First-principles data

DD-r2SCAN gives a manganese-for-aluminum substitution in alpha-Al2O3 (lowest-energy configuration for each charge state) (remark: the supercell may bias an open shell's anisotropy; not checked against measurements) a sensitivity of the defect formation energy to biaxial tensile strain in the (001) plane, charge state +1, electron chemical potential at the VBM of 52 meV/% and a strain derivative of the defect formation energy under uniaxial tension along [100], charge state +1, Fermi level at the VBM of 18 meV/%.
DFT-r2SCAN gives an O atom (bonded to 2 In, 1 Ga and 1 Zn; 3.05 Å from the defect) at an O vacancy holding two H (charge +2; as one H on metal and a hydroxyl; the missing O was bonded to 3 In and 1 Zn; nearest metals In at 2.1 Å, In at 2.1 Å, In at 2.6 Å, Zn at 2.7 Å and Ga at 3.2 Å) in amorphous InGaZnO4 (cooled at 3 K/ps) (remark: not checked against measurements; a learned potential made the glass; without the cell's charged background, about 0.2 eV higher per unit of positive charge; with the core hole its sign may differ) an initial-state contribution to the O 1s binding energy shift from the average over O atoms in the defect-free film of 0.16 eV and an O 1s binding energy shift in the initial-state approximation, relative to the same atom without the defect of 0.04 eV.
LAK predicts that LiPt in P-6m2 (at the r2SCAN equilibrium geometry) has an areal ballistic conductance for transport normal to the (0001) plane of 0.242 ×10¹⁵ S/m², an areal ballistic conductance for transport normal to the (10-10) plane of 0.899 ×10¹⁵ S/m², an areal ballistic conductance for transport normal to the (11-20) plane of 0.948 ×10¹⁵ S/m² and an areal ballistic conductance for transport normal to the (10-11) plane of 0.803 ×10¹⁵ S/m².
r2SCAN+rVV10 predicts that a shorted VN/PbTiO3/VN ferroelectric capacitor (tetragonal P4mm film, all layers (001)-oriented) (17 cation planes thick, ending in PbO, rock-salt VN strained to fit the film, abrupt single-domain model) (remark: not checked against measurements; the electrode is strained by up to 5.3%; carriers spilled into the film in r2SCAN+rVV10, so barriers and fields reflect a pinned band edge, not the interface) has an OOP polarization at E = 0 for the atomic configuration at the center of the film of 93.5 μC/cm² and an electric displacement field at the center of the film of 93.6 μC/cm².
LC-ωPBE-D3(BJ)/SMD//B3LYP-D4 predicts that the wet-etch reaction in which aqueous OH⁻ breaks the Si-Si bond of silicon modeled as a Si(OH)2F-SiH3 cluster (explicit solvation by 3 further H2O, 1 mol dm⁻³ etchant, by an associative mechanism) (remark: this method missed its lab check; the change with temperature is unreliable) has a decadic logarithm of the Eyring–Polanyi rate per bond in s⁻¹ at 80 °C with etchant at 1 mol dm⁻³ of 5.5.
RPBE//rev-vdW-DF2 gives dissociation of adsorbed RuCl4 into RuCl3* and Cl* on Al-terminated RuAl(100) (remark: this method puts whole depositions too far uphill; a bond is so stretched that an adsorbate may be little more than its pieces) a surface reaction energy ΔE, each adsorbate in its own cell of -0.48 eV.
ωB97M-V//ωB97X-D3(BJ) gives the gas-phase dissociation AgCl(N2)⁺ → Ag(N2)⁺ + Cl (remark: not checked against measurements) a reaction energy for dissociation at 0 K of 0.79 eV.
ωB97M-V//ωB97X-D3(BJ) gives the gas-phase dissociation AlH2(NHMe)⁺ → AlH2 + NHMe⁺ (rearranged) (remark: not checked against measurements) a reaction energy for dissociation at 0 K of 1.69 eV.
ωB97M-V//ωB97X-D3(BJ) gives gaseous ZnCpEt (name: (cyclopentadienyl)(ethyl)zinc) (remark: not checked against measurements; the ion is at best metastable) an adiabatic electron affinity (AEA) for forming the rearranged anion of -0.22 eV and a vertical electron detachment energy of the rearranged anion of 0.90 eV.
r2SCAN+rVV10 gives the reaction Si-O + HF → Si-F + H-O of one molecule with one Si-O bond in densified amorphous SiO2 network (single site picked for low TS energy, d(Si–O) = 1.65 Å, attacked Si coordination 4 O, leaving O coordination 2 Si, ∠Si–O–Si = 123°, results for the product) (remark: the glass is a bond-switching model) a distance between the attacked Si and the leaving O of 2.63 Å, a separation between the Si under attack and the incoming molecule's F of 1.59 Å, a distance between the F of the molecule and the transferred H of 2.56 Å and an internuclear distance r from the migrating H to the leaving-group O of 0.97 Å.
HSE06 (partly with r2SCAN force constants) + T-matrix and Boltzmann transport gives As on Al's site in zinc-blende AlP in F-43m (charge +2, no free-carrier scattering) (remark: the same calculation in r2SCAN missed its lab check on dopants that give free carriers; the defect's scattering is probably a little low) a defect concentration for a 10% reduction in lattice thermal conductivity at 300 K of 1.1e+19 cm^-3 and a defect concentration for a 50% reduction in lattice thermal conductivity at 300 K of 1.5e+20 cm^-3.
r2SCAN ΔSCF on r2SCAN+rVV10 geometries predicts that a surface Ti atom (bonded to 5 N, and to C of the adsorbate; 0.1 Å above the adsorbate-free surface's top heavy atom) beside intact adsorbed W(CO)6 on bare TiN(100) (coverage 0.86 per nm²) (remark: its lab check passed, but had no case like this; its calibration, in a metal, may not carry over) has a binding energy of the Ti 2p3/2 photoemission line (zero at the Fermi level, calibrated using one measured line) of 454.70 eV.
ωB97M-V//ωB97X-D3(BJ) predicts that the gas-phase dissociation BMe(NMe2)⁻ → B(NMe2) + CH3⁻ (remark: not checked against measurements; more diffuse functions might bind the anion more; the ion is at best metastable) has a reaction energy for dissociation at 0 K of 2.69 eV.
DFT (LDA) gives polar orthorhombic (Pca21) HfO2 with Ce on 3.12% of the cation sites (stress-free, one quasi-random Hf31CeO64 cell, lowest unconstrained path found for polarization reversal in 32 formula units) (remark: not checked against measurements) a ferroelectric switching barrier of 60.4 meV per formula unit.
scalar-relativistic LDA predicts that an isolated pair of neutral Mo and Os atoms (lowest electronic state found, head-on collision, by centre-of-mass energy) (remark: not checked against measurements; lacks spin-orbit coupling, which matters here) has a classical turning point at 1 eV of 1.611 Å, a classical turning point at 3 eV of 1.575 Å, a classical turning point at 10 eV of 1.490 Å, a classical turning point at 30 eV of 1.354 Å and a classical turning point at 100 eV of 1.151 Å.
harmonic transition-state theory on RPBE//rev-vdW-DF2 predicts that the reaction Ru(cymene)(chd)* → Ru(chd)* + cymene* on Ru(10-15) (chd: 1,3-cyclohexadiene, cymene: p-cymene) (remark: the barrier may be far too high, as the path may not begin at the reactant's lowest pose) has a log10 k_fwd (s⁻¹) at 200 °C of -0.7, a log10 k_fwd (s⁻¹) at 300 °C of 1.6, a log10 k_fwd (s⁻¹) at 400 °C of 3.3, a log10 of the reverse rate coefficient in s⁻¹ per surface site at 300 °C, for unit coverages of the reacting species of -5.9 and a log10 of the reactive sticking coefficient at 300 °C of 0.0.
DFT-r2SCAN gives interstitial H (charge 0; as H on metal; nearest metals Zn at 1.7 Å, Zn at 2.1 Å, Zn at 2.5 Å, Zn at 2.8 Å and Zn at 3.1 Å) in amorphous In-Zn oxide (In:Zn = 1:3) (remark: not checked against measurements; a learned potential made the glass; the structure isn't a minimum in HSE06; this form is never the stable one in HSE06) a second-moment width √M2 of the full In, Ga and H ESR hyperfine envelope of 14.3 mT, an RMS field spread σB of the whole In, Ga and H EPR hyperfine pattern about its center of gravity (largest single-nucleus contribution excluded) of 3.2 mT and a fractional spin participation ratio in a supercell of approximately 150 atoms of 0.056.
rev-vdW-DF2 on r2SCAN+rVV10 geometries gives one Y atom on free-standing graphene with a six-atom hole (one ring) whose 6 rim atoms are replaced by O (remark: the same calculation in r2SCAN+rVV10 missed its lab check) an E_sheet + E_free atom − E_sheet+atom at the most stable site of 2.39 eV and a ΔE_min (ref. adatom on pristine sheet) of -0.70 eV.
r2SCAN-D4//ωB97X-D3(BJ) gives the gas-phase ion-pair dissociation e⁻ + MnI2 → MnI⁺ + I⁻ + e⁻ (remark: not checked against measurements) a 0 K thermochemical threshold energy of 7.85 eV.
r2SCAN-D4//ωB97X-D3(BJ) gives the gas-phase dissociative electron attachment e⁻ + Nb(O)Me → NbO + CH3⁻ (remark: not checked against measurements) a 0 K thermochemical threshold energy of 2.58 eV.
ωB97X-D3(BJ) gives gaseous ZnBr2⁺ (doublet, cation of: zinc dibromide) a zero-point energy of 0.041 eV.
RPBE ΔSCF on r2SCAN+rVV10 geometries predicts that a C atom (in C5H5; bonded to H and 2 C, and to Ir of the surface; C-C 1.43 to 1.49 Å, C-surface Ir 2.18 Å; one of 4 alike) of the adsorbed product of the step RuCp2 → Ru(C5H5)* + C5H5* on bare Ir(111) slab (surface coverage 0.98 nm⁻²) (remark: not checked against measurements; the product may have lower forms) has a C 1s core-level shift relative to C bonded to H, 2 C and Ru in gas-phase RuCp2 (adsorbate-free surface's work function added) of -0.33 eV.
PW6B95-D3(BJ)//ωB97X-D3(BJ) gives the gas-phase ligand exchange TiBr4 + SiCl4 → TiBr3Cl + SiBrCl3 (remark: not checked against measurements) an activation enthalpy ΔH‡ at 298 K for the singlet pathway from isolated reactants of 113.1 kJ/mol.
one-shot HSE06 on r2SCAN+rVV10 orbitals and geometries predicts that a free-standing (011) film of 8 cation layers cut from monoclinic (P21/c) Hf0.5Zr0.5O2 (Hf and Zr in alternate planes, with 4 H2O taken up on each face per 38 Å² cell) (remark: the same calculation in r2SCAN+rVV10 missed its lab check) has a surface energy (mean of both faces, relative to the crystal and free H2O at 0 K) of -0.4 J/m2 and an integral adsorption energy per H2O, starting from the uncovered film (negative for exothermic uptake) of -1.133 eV.
rev-vdW-DF2 predicts that Mo((CH3)3CN)(N(CH3)2) adsorbed on Mo/N-terminated β-Mo2N(001) (remark: the program warned about an electronic state) has a minimum Mo(ads)-Mo(surf) bond distance of 2.64 Å, a shortest adsorbate-to-substrate N–Mo bond distance of 2.06 Å, a C-C bond length of the adsorbed species of 1.54 Å, a longest molybdenum-nitrogen bond length in the adsorbate of 2.13 Å and a longest carbon-nitrogen bond length in the adsorbate of 1.48 Å.
r2SCAN+rVV10 predicts that the reaction Si-N + NH3 → Si-NH2 + H-N of one molecule with one Si-N bond in amorphous SiBCN with 8 at.% H (Si28B24N54C8H10 model) (attack at the Si of one SiN4 unit, 1.75 Å bond taken as typical, leaving N shared by 3 Si at 99° and 125° to this bond) (remark: barely checked against measurements; the glass is a bond-switching model; this glass's gap and easiest reactions may be those of defects; probably about 0.2 eV too low, to judge by coupled cluster on molecules; the attacked bond doesn't fully break) has an energy of the transition state with respect to the separated reactants (free molecule and glass) of 4.05 eV and a barrier height from the molecule's lowest-energy configuration adjacent to the bond of 4.70 eV.
DFT-r2SCAN gives an In atom (bonded to 6 O; 3.85 Å from the defect) at an O vacancy holding one H (charge -1; as H on metal; the missing O was bonded to 3 In and 1 Ga; nearest metals In at 1.7 Å, Ga at 2.2 Å, In at 2.2 Å, Ga at 2.5 Å and Ga at 3.5 Å) in amorphous indium-gallium oxide (2:1 In:Ga) (remark: not checked against measurements; a learned potential made the glass; metals trap two of the electrons, and in HSE06 such forms are almost never as stable as charge +1; without the cell's charged background, about 0.2 eV higher per unit of positive charge; with the core hole its sign may differ) an initial-state contribution to the In 1s binding energy shift from the average over In atoms in the defect-free film of -0.13 eV and an In 1s binding energy shift in the initial-state approximation, relative to the same atom without the defect of -0.10 eV.
rev-vdW-DF2 gives the ligand-elimination step CuH* + H* → Cu* + H2* on Cu(111) a Cu-H bond length in the transition state (breaking bond) of 1.85 Å, a forming H–H bond length in the transition state of 1.06 Å, a magnitude of the imaginary vibrational wavenumber at the saddle point, slab kept rigid of 829 cm-1, a Bader charge on the adsorbate in the transition state (net) of -0.11 e and a ΔZPE‡ (forward) of -0.06 eV.
DFT-HSE06 predicts that a barium-for-carbon substitution in 3C-SiC has a r_min(Ba–Si), charge state q = +4 of 2.71 Å, a Ba dopant offset from the lattice site at q = +4 of 0.09 Å, a r_min(Ba–Si), charge state q = +3 of 2.72 Å, a Ba dopant offset from the lattice site at q = +3 of 0.07 Å, a r_min(Ba–Si), charge state q = +2 of 2.74 Å and a Ba dopant offset from the lattice site at q = +2 of 0.06 Å.
r2SCAN+rVV10 gives the reaction MoO2Cl2 → MoO2Cl* + Cl* (dissociative adsorption) on bare monoclinic ZrO2(-111) (1.33 nm² cell) (remark: not checked against measurements) an adsorption energy before reaction (negative if bound) of -2.96 eV, a ΔE_rxn from the separated reactants to the product of -3.01 eV and an energy of the product at the best site found, relative to the separated reactants of -3.20 eV.
DFT-HSE06 gives hydrogen interstitial close to the amorphous HfO2/amorphous In3GaZn2O8 interface (3.0 Å into the amorphous In3GaZn2O8 from interface 1, bonded to 1 O at charge +1, bonded to 2 O at charge -1, Fermi level at the VBM of amorphous In3GaZn2O8, against H2 molecules) (remark: one site in one model; the H stays a proton, with its electrons on the stack's own atoms; its depth differs with its charge; not checked against measurements) an E_form(q = -1) of 3.40 eV.
rev-vdW-DF2//r2SCAN+rVV10 predicts that the reaction Ru(tmm)(CO)3 → Ru(tmm)(CO)2* + CO (Ru(tmm)(CO)3 = tricarbonyl(trimethylenemethane)ruthenium) at a full inhibitor layer of (dimethylamino)trimethylsilane (bound by SiMe3(NMe2) + H* → SiC3H9* + C2H7N; 2.5 per nm²), less one molecule per cell, on amorphous-like RuO2 layer on Ru(0001) with 3.8 surface OH per nm² (modelling Ru's native oxide) (A = 1.57 nm² per cell) (remark: not checked against measurements; its electronic state is in doubt; one patch of a glass that a learned potential made) has a ΔEr for non-interacting reactants going to non-interacting products of -0.21 eV.